Simulation summary

crystal & symmetry & system & method & result \\
\hline
Mo6AgSe8 (molybdenum silver selenide) & R-3 & neutral Se vacancy (next to 1 Ag and 3 Mo), 30-atom cell & r2SCAN meta-GGA & average outward displacement of the defect's nearest neighbors -0.556 Å; largest atomic shift in the host crystal 2.056 Å \\
Cu3N & Pm-3m & Ga substituting for Cu, 1 in 24 & r²SCAN+D3(BJ) & ΔE_sub 0.40 eV \\